Simulation summary

## polar orthorhombic (Pca21) ZrO2 with Al on 6.25% of the cation sites and W on 3.12% of the cation sites, stress-free, one quasi-random Zr29Al2WO64 cell, single domain, axis 1 the long one and 3 along the polarization as counted from fluorite
r²SCAN+rVV10 results
remark: not checked against measurements
piezoelectric constant d33,f of a clamped film (along c): -6.32 pm/V

## Sn-doped polar orthorhombic Hf0.5Zr0.5O2 (Pca2₁) with Sn on 6.25% of cation sites, (001) film at +2% biaxial strain, one quasi-random Hf15Zr15Sn2O64 cell, single domain, axis 1 the long one and 3 along the polarization as counted from fluorite
r²SCAN results
remark: not checked against measurements
piezoelectric constant d33,f of a clamped film (along its normal): -6.96 pm/V

## Pca21-phase HfO2 doped with 6.25% Al and 3.12% Si (cation-site basis) and containing 1.56% compensating O vacancies (O-site basis), stress-free, one quasi-random Hf29Al2SiO63 cell, single domain, axis 1 the long one and 3 along the polarization as counted from fluorite
r²SCAN+rVV10 results
remark: not checked against measurements
piezoelectric constant d33,f of a clamped film (along c): -6.04 pm/V

## GaN (wurtzite), La content 16.7% of cation sites, (0001) film at 0% biaxial strain, one quasi-random Ga40La8N48 cell, single domain
LDA results
remark: the same calculation in r2SCAN+rVV10 missed its lab check
piezoelectric constant d33,f of a clamped film (along its normal): 3.61 pm/V

## Pca21-phase ZrO2 doped with 12.5% Al and 6.25% Ti (cation-site basis) and containing 3.12% compensating O vacancies (O-site basis), stress-free, one quasi-random Zr26Al4Ti2O62 cell, single domain, axis 1 the long one and 3 along the polarization as counted from fluorite
HSE06 results
remark: not checked against measurements; the polar phase is strongly distorted
piezoelectric constant d33,f of a clamped film (along c): -9.07 pm/V

## Ba-doped polar orthorhombic HfO2 (Pca2₁) with Ba on 3.12% of cation sites and charge-compensating vacancies on 1.56% of O sites, (111) film at -2% biaxial strain, one quasi-random Hf31BaO63 cell, single domain, axis 1 the long one and 3 along the polarization as counted from fluorite
r²SCAN results
remark: not checked against measurements
piezoelectric constant d33,f of a clamped film (along its normal): -3.56 pm/V

## Ti-doped polar orthorhombic HfO2 (Pca2₁) with Ti on 12.5% of cation sites, (001) film at 0% biaxial strain, one quasi-random Hf28Ti4O64 cell, single domain, axis 1 the long one and 3 along the polarization as counted from fluorite
PBEsol results
remark: not checked against measurements
piezoelectric constant d33,f of a clamped film (along its normal): -5.03 pm/V

## Mg and Si co-doped wurtzite AlN (8.33% and 8.33% of cation sites, respectively), (0001) film at +1% biaxial strain, one quasi-random Al40Mg4Si4N48 cell, single domain
PBEsol results
remark: the same calculation in r2SCAN+rVV10 missed its lab check
piezoelectric constant d33,f of a clamped film (along its normal): 5.81 pm/V

## Mg and Hf co-doped wurtzite GaN (8.33% and 8.33% of cation sites, respectively), (0001) film at 0% biaxial strain, one quasi-random Ga40Mg4Hf4N48 cell, single domain
PBEsol results
remark: the same calculation in r2SCAN+rVV10 missed its lab check
piezoelectric constant d33,f of a clamped film (along its normal): 4.03 pm/V

## Sb-doped polar orthorhombic ZrO2 (Pca2₁) with Sb on 18.8% of cation sites and charge-compensating vacancies on 4.69% of O sites, stress-free, one quasi-random Zr26Sb6O61 cell, single domain, axis 1 the long one and 3 along the polarization as counted from fluorite
r²SCAN results
remark: not checked against measurements
piezoelectric constant d33,f of a clamped film (along c): -3.28 pm/V

## Sc-doped polar orthorhombic ZrO2 (Pca2₁) with Sc on 6.25% of cation sites and charge-compensating vacancies on 1.56% of O sites, (001) film at -2% biaxial strain, one quasi-random Zr30Sc2O63 cell, single domain, axis 1 the long one and 3 along the polarization as counted from fluorite
LDA results
remark: not checked against measurements; functionals disagree widely
piezoelectric constant d33,f of a clamped film (along its normal): -2.28 pm/V

## polar orthorhombic (Pca21) ZrO2 with La on 6.25% of the cation sites and compensating vacancies on 1.56% of the O sites, (111) film at 0% biaxial strain, one quasi-random Zr30La2O63 cell, single domain, axis 1 the long one and 3 along the polarization as counted from fluorite
LDA results
remark: not checked against measurements
piezoelectric constant d33,f of a clamped film (along its normal): -2.59 pm/V

## In-doped polar orthorhombic ZrO2 (Pca2₁) with In on 6.25% of cation sites and charge-compensating vacancies on 1.56% of O sites, (001) film at -2% biaxial strain, one quasi-random Zr30In2O63 cell, single domain, axis 1 the long one and 3 along the polarization as counted from fluorite
PBEsol results
remark: not checked against measurements; functionals disagree widely
piezoelectric constant d33,f of a clamped film (along its normal): -1.69 pm/V

## Y-doped polar orthorhombic Hf0.5Zr0.5O2 (Pca2₁) with Y on 6.25% of cation sites and charge-compensating vacancies on 1.56% of O sites, (001) film at -1% biaxial strain, one quasi-random Hf15Zr15Y2O63 cell, single domain, axis 1 the long one and 3 along the polarization as counted from fluorite
LDA results
remark: not checked against measurements
piezoelectric constant d33,f of a clamped film (along its normal): -3.26 pm/V

## Ca and Hf co-doped wurtzite AlN (8.33% and 8.33% of cation sites, respectively), (0001) film at -3% biaxial strain, one quasi-random Al40Ca4Hf4N48 cell, single domain
r²SCAN+rVV10 results
remark: this method missed its lab check
piezoelectric constant d33,f of a clamped film (along its normal): 2.90 pm/V

## Ti-doped polar orthorhombic ZrO2 (Pca2₁) with Ti on 12.5% of cation sites, stress-free, one quasi-random Zr28Ti4O64 cell, single domain, axis 1 the long one and 3 along the polarization as counted from fluorite
LDA results
remark: not checked against measurements
piezoelectric constant d33,f of a clamped film (along c): -6.00 pm/V

## AlN (wurtzite), Sc content 8.33% of cation sites, (0001) film at 0% biaxial strain, one quasi-random Al44Sc4N48 cell, single domain
LDA results
remark: not checked against measurements
piezoelectric constant d33,f of a clamped film (along its normal): 6.05 pm/V

## wurtzite AlN with Mg on 8.33% of the cation sites and Ti on 8.33% of the cation sites, (0001) film at +1% biaxial strain, one quasi-random Al40Mg4Ti4N48 cell, single domain
r²SCAN+rVV10 results
remark: this method missed its lab check
piezoelectric constant d33,f of a clamped film (along its normal): 7.38 pm/V

## polar orthorhombic (Pca21) Hf0.5Zr0.5O2 with Ga on 12.5% of the cation sites and Nb on 12.5% of the cation sites, stress-free, one quasi-random Hf12Zr12Ga4Nb4O64 cell, single domain, axis 1 the long one and 3 along the polarization as counted from fluorite
r²SCAN+rVV10 results
remark: not checked against measurements; functionals disagree widely
piezoelectric constant d33,f of a clamped film (along c): -5.71 pm/V

## GaN (wurtzite), Sc content 16.7% of cation sites, (0001) film at -3% biaxial strain, one quasi-random Ga40Sc8N48 cell, single domain
PBEsol results
remark: the same calculation in r2SCAN+rVV10 missed its lab check
piezoelectric constant d33,f of a clamped film (along its normal): 1.44 pm/V

## Al0.67Sc0.33N (wurtzite), La content 16.7% of cation sites, (0001) film at -1% biaxial strain, one quasi-random Al24Sc16La8N48 cell, single domain
r²SCAN+rVV10 results
remark: this method missed its lab check
piezoelectric constant d33,f of a clamped film (along its normal): 9.03 pm/V

## wurtzite-type Al0.75Sc0.25N containing O at 6.25% of anion sites and charge-balancing cation vacancies at 2.08% of cation sites, (0001) film at -3% biaxial strain, one quasi-random Al35Sc12N45O3 cell, single domain
r²SCAN+rVV10 results
remark: this method missed its lab check
piezoelectric constant d33,f of a clamped film (along its normal): 4.10 pm/V

## GaN (wurtzite), B content 8.33% of cation sites, (0001) film at +2% biaxial strain, one quasi-random Ga44B4N48 cell, single domain
PBEsol results
remark: the same calculation in r2SCAN+rVV10 missed its lab check
piezoelectric constant d33,f of a clamped film (along its normal): 2.53 pm/V

## Mg and Si co-doped wurtzite AlN (16.7% and 16.7% of cation sites, respectively), (0001) film at +3% biaxial strain, one quasi-random Al32Mg8Si8N48 cell, single domain
r²SCAN results
remark: the same calculation in r2SCAN+rVV10 missed its lab check
piezoelectric constant d33,f of a clamped film (along its normal): 7.61 pm/V